Computed values

Calculations on gaseous Al(vinyl)Cl (name: chloro(vinyl)aluminium) with ωB97M-V//ωB97X-D3(BJ) (remark: not checked against measurements) yield a vertical ionization energy of 7.73 eV, an adiabatic ionization energy of 6.85 eV, a vertical electron affinity of 1.22 eV, an adiabatic electron affinity of 1.75 eV and an anion vertical detachment energy of 2.11 eV.
Calculations on oxygen vacancy in amorphous Ga–Zn–O (Ga:Zn = 1:5) (average over samples, Fermi energy at the conduction band bottom, with respect to ½O2) with DFT-r2SCAN (remark: a learned potential made the glass; not checked against measurements) yield a formation energy at the most stable site (charge +2) of 2.50 eV and a formation energy at the most stable site (charge 0) of 2.86 eV.
Calculations on the surface dissociation step NCCN(ad) → 2 CN(ad) on molybdenum(321) with r2SCAN+rVV10//rev-vdW-DF2 (remark: not checked against measurements) yield a reaction energy (each species adsorbed separately) of -1.52 eV.
With r2SCAN+rVV10, we obtain for one N2 molecule in a-Si:H supercell of composition H12Si108 (hydrogen atomic fraction 10%) (guest in the most stable position of one cell, its centre 2.61 Å from the nearest atom of the empty glass, nearest guest–host pair N–H at 2.57 Å) (remark: not checked against measurements; a learned potential made the glass; for the intact gas, which may also react with the glass) a solution energy (from the free gas, negative if bound) of -0.26 eV and a zero-point correction to the solution energy of 0.03 eV.
With DFT-PBEsol, we obtain for the band of the bend of GeH bonded to Ge and two Si (2 modes per cell) at the reacting site before the step GeH3* → GeH* + H2(g) (at two bonded surface atoms (Ge-GeH3 and Ge-H)) on H/Si(110) (H-capped everywhere but the reacting site) (1.3 nm² surface cell) a harmonic wavenumber (intensity-weighted mean) of 550 cm-1.
Calculations on an O vacancy near the interface of SiO2 on GaN(1-100) (3.5 Å into the amorphous SiO2 from interface 2, at a site bonded to 2 Si) with DFT-HSE06 (remark: one site in one model; a metastable level; this method missed its lab check) yield a transition level above valence band of amorphous SiO2 (+1/0) of 2.70 eV and a transition level below conduction band of amorphous SiO2 (+1/0) of 4.77 eV.
Calculations on a surface O atom (bonded to Si, and to Ta of the adsorbate; 0.3 Å below the adsorbate-free surface's top heavy atom) beside the adsorbed product of the step Ta-O-H* + Hf(NMe2)4 → Ta-O-Hf(NMe2)3* + HNMe2 (earlier: TaCl5 binds at O-H and loses Cl as HCl, then H2O replaces the grafted group's Cl with OH, releasing HCl (four times)) on low-cristobalite SiO2 (101) facet terminated by single silanols at 4.9/nm² (adsorption density 0.61 nm⁻²) with r2SCAN on r2SCAN+rVV10 geometries (remark: the product may have lower forms) yield a Bader charge of O (ground state) of -1.45 e and a Bader charge of O (with the core hole, counting its charge) of -0.83 e.
Calculations on the GeClI2 + Cl channel of gas-phase GeCl2I2 dissociation with ωB97M-V//ωB97X-D3(BJ) (remark: not checked against measurements) yield a bond dissociation energy at 0 K of 3.58 eV.
With transition-state theory on PBEsol with r2SCAN+rVV10's prefactor, we obtain for an Ir self-adatom on Ir(111) in the presence of 0.25 ML N (remark: not checked against measurements; the added element's arrangement is assumed) a rate per path of hopping in the easiest direction (25 °C) of 0.0075 s⁻¹, a rate per path of hopping in the easiest direction (100 °C) of 6.6 s⁻¹, a rate per path of hopping in the easiest direction (250 °C) of 15000 s⁻¹ and a rate per path of hopping in the easiest direction (400 °C) of 1.1e+06 s⁻¹.
With RPBE//r2SCAN+rVV10, we obtain for the reaction Ru(dmbd)(CO)3 → Ru(dmbd)(CO)2* + CO* (Ru(dmbd)(CO)3 = tricarbonyl(2,3-dimethylbutadiene)ruthenium) on clean C54-TiSi2(001) surface (surface cell area 1.57 nm²) (remark: not checked against measurements; other bonds change too; the slab has a lower form) a reaction energy (from the separated reactants to the adsorbed products) of -0.32 eV.
With PBE0-D3(BJ)//ωB97X-D3(BJ), we obtain for gaseous Fe(CO)3(NH3)⁻ (doublet, anion of: amminetricarbonyliron) an electronic energy of the quartet relative to the doublet of 0.24 eV.
With scalar-relativistic r2SCAN, we obtain for an isolated pair of neutral Ga and W atoms (lowest electronic state found, classical scattering by the repulsive part of the potential, by centre-of-mass energy) (remark: not checked against measurements) a momentum-transfer cross section (at 100 eV) of 4.49 Å², a momentum-transfer cross section (at 300 eV) of 2.87 Å², a momentum-transfer cross section (at 1000 eV) of 1.64 Å² and a momentum-transfer cross section (at 3000 eV) of 0.924 Å².
With DFT-r2SCAN, we obtain for Rh self-diffusion along the coincidence interface of Rh(111) with bcc Ta(110) (6:5 coincidence cell, rotation angle 19.5°, Ta strained by -0.4% and -2.4%) (remark: this method missed its lab check; an idealized interface; metastable, as the host can rebuild around the defect) a migration barrier of the Rh vacancy (along [-101]) of 1.54 eV and a migration barrier of the Rh vacancy (along [1-21]) of 1.57 eV.
Calculations on Ni(iPr-dad) adsorbed on Ni(111) (iPr-dad: 1,4-diisopropyl-1,4-diazabutadiene) with rev-vdW-DF2 yield a shortest bond from adsorbate Ni to surface Ni of 2.26 Å, a shortest bond from adsorbate N to surface Ni of 1.90 Å, a shortest bond from adsorbate C to surface Ni of 2.02 Å, a longest C-C bond length within the adsorbate of 1.53 Å, a longest Ni-N bond length within the adsorbate of 1.94 Å and a longest C-N bond length within the adsorbate of 1.50 Å.
Calculations on a Ga atom (bonded to 5 O; 3.15 Å from the defect) at an O vacancy holding one H (charge +1; as H on metal; the missing O was bonded to 3 In and 1 Zn; nearest metals Zn at 2.0 Å, In at 2.0 Å, In at 2.7 Å, In at 3.1 Å and Ga at 3.3 Å) in amorphous phase of InGaZnO4 (3 K/ps quench) with DFT-r2SCAN (remark: not checked against measurements; a learned potential made the glass; without the cell's charged background, about 0.2 eV higher per unit of positive charge; with the core hole its sign may differ) yield an initial-state Ga 1s binding-energy shift (relative to its element's mean in the defect-free film) of 0.03 eV and an initial-state Ga 1s binding-energy shift (relative to the same atom without the defect) of 0.02 eV.
Calculations on an In atom (bonded to 6 O; 2.67 Å from the defect) at interstitial H (charge +1; as a hydroxyl; nearest metals Ga at 2.3 Å, Zn at 2.5 Å, In at 2.7 Å, Ga at 2.7 Å and Zn at 2.8 Å) in amorphous In-Ga-Zn oxide (In:Ga:Zn = 2:1:1) with DFT-r2SCAN (remark: not checked against measurements; a learned potential made the glass; without the cell's charged background, about 0.2 eV higher per unit of positive charge; with the core hole its sign may differ) yield an initial-state In 1s binding-energy shift (relative to its element's mean in the defect-free film) of -0.08 eV and an initial-state In 1s binding-energy shift (relative to the same atom without the defect) of 0.22 eV.
With rev-vdW-DF2, we obtain for HCOO* on Rh(211) a net Bader charge on the adsorbate of -0.53 e, a work function change on adsorption (one adsorbate per 1.07 nm²) of -0.14 eV and a highest harmonic wavenumber of the adsorbate of 2951 cm-1.
Calculations on dysprosium-doped wurtzite GaN (33.3% of cation sites) (stress-free, one Ga32Dy16N48 SQS, homogeneous ferroelectric reversal along the path through the layered-hexagonal nonpolar reference) with HSE06 on r2SCAN+rVV10 geometries (remark: 4f levels left out) yield a computed band gap (at the transition state) of 2.17 eV.
Calculations on polar orthorhombic (Pca21) ZrO2 with La on 3.12% of the cation sites, Gd on 3.12% of the cation sites and compensating vacancies on 1.56% of the O sites (stress-free, one quasi-random Zr30LaGdO63 cell, uniform polarization reversal through the tetragonal structure) with HSE06 on r2SCAN+rVV10 geometries (remark: 4f levels left out) yield a computed band gap (at the transition state) of 5.05 eV.
Calculations on gaseous NbOCl3 (name: trichlorooxoniobium) with ωB97X-D3(BJ) yield a Hirshfeld charge on the Nb atom of 0.82 e, a Hirshfeld charge on the O atom of -0.34 e and a Hirshfeld charge on each Cl atom of -0.16 e.
Calculations on extra H atom at an interstitial site in an Pt(111)/a-SiO2/Pt(111) sandwich (separation of 1.7 Å from the electrode's top atomic plane facing interface 1, areal concentration 9.9×10¹³ cm⁻²) with DFT-PBEsol (remark: one site in one model; not checked against measurements) yield a formation energy at the electrode's Fermi level (against H2 molecules) of -0.61 eV.
With r2SCAN+rVV10 on rescaled rev-vdW-DF2 geometries, we obtain for Si_Co antisite 0.9 Å below the Co/Si-terminated CoSi(100) surface (off-site relaxation of Si) (remark: the same calculation in rev-vdW-DF2 missed its lab check on pure metals; the slab may have a lower magnetic state) a segregation energy (from the like site 4.3 Å deep, negative if this site is favored) of -1.81 eV.
Calculations on the band of the O-H stretch of hydrogen-bonded OH2 bonded to Ga (the 2nd highest in wavenumber of 5 such; one mode per cell) on (3 OH + H2O)/GaN(0001) with one adsorbate atop every surface Ga (1.0 nm² surface cell) with DFT-PBEsol (remark: the slab has an unscreened polarization field) yield a harmonic wavenumber of 2825 cm-1.
With scalar-relativistic PBE0, we obtain for an isolated pair of neutral Rb and La atoms (lowest electronic state found, head-on collision, by centre-of-mass energy) (remark: not checked against measurements) a distance of closest approach (at 1000 eV) of 0.699 Å and a distance of closest approach (at 3000 eV) of 0.4951 Å.